First-principles data

r2SCAN+U+rVV10 run on rubidium cadmium manganese chloride (Rb3CdMn2Cl9) (P-3m1) finished: energy above hull = 7 meV/atom, density = 3.37 g/cm³
r²SCAN run on CaMg2Pd3 intermetallic (P4/mmm) finished: states at the Fermi level per eV per atom of its element (Ca 3d) = 0.37, states at the Fermi level per eV per atom of its element (Pd 4d) = 0.16
r²SCAN run on Li2IrIn intermetallic (F-43m) finished: mean Bader basin volume (Li) = 3.4 Å³, mean Bader basin volume (Ir) = 32.4 Å³, mean Bader basin volume (In) = 22.2 Å³
r²SCAN run on V2FePt intermetallic (P4/mmm) finished: mean Bader basin volume (V) = 10.0 Å³, mean Bader basin volume (Fe) = 13.5 Å³, mean Bader basin volume (Pt) = 18.6 Å³
r²SCAN run on SrCuO2 (Cmcm) finished: mean spins with what they induce (Cu) = 0.61 μB
r²SCAN run on lanthanum palladium silicide (La2Pd2Si) (Immm) finished: unscreened plasma energy of free electrons = 2.70 eV, least unscreened plasma energy over polarisations = 2.35 eV, lowest plasmon = 12.29 eV, sunlight absorbed by an opaque piece = 48 %, daylight through a 10 nm film = 24 %, width of hyperbolic range = 0.00 eV
r2SCAN+U run on Ra3Fe2AmO9 (P-3m1) finished: sizes of spin moments (with spin-orbit coupling, Fe) = 3.85 μB, sizes of spin moments (with spin-orbit coupling, Am) = 3.23 μB
r²SCAN run on FeNi9Sn2 (P4/mmm) finished: site moments (Fe) = 3.23 μB
r²SCAN run on L12-ordered CoPd3 finished: density = 11 g/cm³
r2SCAN+rVV10 run on thallium molybdenum selenide (TlMo3Se3) (P6_3/m) finished: nearest neighbours (Mo–Se) = 2.62 Å, nearest neighbours (Tl–Se) = 3.41 Å
r²SCAN run on francium palladium fluoride (FrPdF3) (Pm-3m) finished: nearest neighbours (Pd–F) = 2.21 Å, nearest neighbours (Fr–F) = 3.12 Å
r²SCAN run on Sc4Pd2AuZn (R-3m) finished: reflectance (450 nm) = 25 %, reflectance (550 nm) = 35 %, reflectance (633 nm) = 51 %, reflectance (650 nm) = 53 %
r²SCAN run on Hf5NbZn4 (P4/mmm) finished: mean Bader basin volume (Hf) = 17.0 Å³, mean Bader basin volume (Nb) = 21.3 Å³, mean Bader basin volume (Zn) = 19.0 Å³
r²SCAN run on CuMnSe2 (P-4m2) finished: magnetisation = 0.52 T, spin polarisation at Fermi level = 100 %
r²SCAN run on Sr3Pt2In3 (C2/m) finished: formation energy = -0.74 eV/atom
r²SCAN run on Hf2NbNi (P4/mmm) finished: electrons per atom (filled shells, Hf 5d) = 3.1, band centre from the Fermi level (filled shells, Hf 5d) = -2.24 eV, electrons per atom (filled shells, Nb 4d) = 4.3, band centre from the Fermi level (filled shells, Nb 4d) = -1.82 eV, electrons per atom (filled shells, Ni 3d) = 8.8, band centre from the Fermi level (filled shells, Ni 3d) = -2.37 eV
r²SCAN run on BaCN2 (R-3m) finished: mean Bader basin volume (Ba) = 27.4 Å³, mean Bader basin volume (C) = 8.8 Å³, mean Bader basin volume (N) = 21.8 Å³
r²SCAN run on TaCoRh intermetallic (P6_3/mmc) finished: unscreened plasma energy of free electrons = 2.96 eV, least unscreened plasma energy over polarisations = 2.67 eV, lowest plasmon = 15.19 eV, sunlight absorbed by an opaque piece = 42 %, daylight through a 10 nm film = 14 %, width of hyperbolic range = 0.00 eV
r2SCAN+rVV10 shifted to the HSE06 gap run on francium rhenium chloride (Fr2ReCl6) (Fm-3m) finished: onset of direct absorption at 10 per μm = 3.33 eV, direct absorption at 589 nm = 0.00 per μm, efficiency of an ideal solar cell 0.5 μm thick by direct absorption = 1.4 %
r2SCAN+U run on Cs2CeGe2O6 (R-3m) finished: mean Bader charge (Cs) = 0.85 e, mean Bader charge (Ce) = 2.48 e, mean Bader charge (Ge) = 1.80 e, mean Bader charge (O) = -1.30 e
r²SCAN run on bismuth tin fluoride (BiSnF5) (C2/c) finished: electron density of states mass = 1.8 m_e, effective density of conduction states at 300 K = 6.1e+19 per cm³, distance to the next conduction band = 0.37 eV, hole mass = 1.3 m_e, hole density of states mass = 4.4 m_e, effective density of valence states at 300 K = 2.3e+20 per cm³
r²SCAN run on tantalum niobium indium carbide (TaNbInC) (P-6m2) finished: mean interband ε2 from 800 to 2500 nm = 26
r2SCAN+rVV10 shifted to the HSE06 gap run on MnZrTe3 (P21/m) finished: computed onset above band gap = 0.09 eV, onset of direct absorption at 10 per μm = 1.26 eV, direct absorption at 589 nm = 34 per μm, efficiency of an ideal solar cell 0.5 μm thick by direct absorption = 11.9 %
r²SCAN run on scandium rhodium germanide (Sc4Rh3Ge) (Pmmm) finished: interband ε2 (0.5 eV) = 92, interband ε2 (0.75 eV) = 51, interband ε2 (1 eV) = 38, interband ε2 (1.25 eV) = 32, interband ε2 (1.5 eV) = 19, interband ε2 (2 eV) = 9.7
r2SCAN shifted to the HSE06 gap run on scandium zirconium oxide (Sc2Zr5O13) (R3) finished: onset of direct absorption at 1 per μm = 5.61 eV, computed onset above band gap = 0.16 eV, onset of direct absorption at 10 per μm = 6.01 eV, direct absorption at 589 nm = 0.00 per μm, efficiency of an ideal solar cell 0.5 μm thick by direct absorption = 0.0 %
r²SCAN run on Ca3Pd3Tl2Pb intermetallic (Amm2) finished: electrons per atom (filled shells, Pb 6s) = 1.7, band centre from the Fermi level (filled shells, Pb 6s) = -8.78 eV, electrons per atom (filled shells, Pb 6p) = 3.1, band centre from the Fermi level (filled shells, Pb 6p) = -2.43 eV
r²SCAN run on Mn5Fe3 intermetallic (Cmmm) finished: volume = 12.7 Å³/atom
r2SCAN+rVV10 run on thallium indium gallium telluride (Tl2InGaTe4) (I-42m) finished: electron density of states mass = 0.46 m_e, effective density of conduction states at 300 K = 7.8e+18 per cm³, distance to the next conduction band = 1.28 eV, hole mass = 0.44 m_e, hole density of states mass = 0.60 m_e, effective density of valence states at 300 K = 1.2e+19 per cm³
r²SCAN run on CaRu4Sn6 intermetallic (I-42m) finished: plasma frequency = 1.01 eV, rms Fermi velocity = 1.25 ×10⁵ m/s, resistivity times mean free path = 71.0 ×10⁻¹⁶ Ω m², lowest plasma frequency = 0.93 eV, highest plasma frequency = 1.17 eV, resistivity times mean free path along best axis = 50.8 ×10⁻¹⁶ Ω m²
r²SCAN run on Ba2CaMg3Sn4 (P-4m2) finished: electrons per atom (filled shells, Ba 5p) = 6.0, band centre from the Fermi level (filled shells, Ba 5p) = -13.80 eV, electrons per atom (filled shells, Sn 5s) = 1.7, band centre from the Fermi level (filled shells, Sn 5s) = -6.87 eV, electrons per atom (filled shells, Sn 5p) = 4.0, band centre from the Fermi level (filled shells, Sn 5p) = -1.52 eV
r2SCAN+rVV10 run on BaAg2BiSb (P4/nmm) finished: states at the Fermi level = 0.27 per eV per atom
r²SCAN run on Eu2LuS3 (P-3m1) finished: mean Bader charge (Eu) = 1.40 e, mean Bader charge (Lu) = 1.83 e, mean Bader charge (S) = -1.54 e